Crystal; System; Theory; Remark; Reaction energy (each species adsorbed separately) [eV]
elementary step O3* → O2* + O* on O-covered Rh(111) with 9.9 preadsorbed O atoms per nm²; slab area 1.01 × 10⁻¹⁴ cm² per cell; r2SCAN+rVV10//rev-vdW-DF2; "not checked against measurements; the layer rearranges into a higher form than its reference, and a lower one may exist; it may split as it lands; the search may have missed a lower arrangement of the layer; the slab's lower magnetic state isn't used"; -1.58